two-atom system of uncharged Ni and Pb in free space, lowest electronic state found, relative to the separate atoms by scalar-relativistic ωB97M-V (remark: not checked against measurements; lacks spin-orbit coupling, which matters here) -> interaction potential at an internuclear distance of 1 Å 192.8 eV, interaction potential at an internuclear distance of 1.1 Å 122.4 eV, interaction potential at an internuclear distance of 1.2 Å 77.45 eV, interaction potential at an internuclear distance of 1.3 Å 49.10 eV, interaction potential at an internuclear distance of 1.4 Å 31.26 eV, interaction potential at an internuclear distance of 1.5 Å 19.66 eV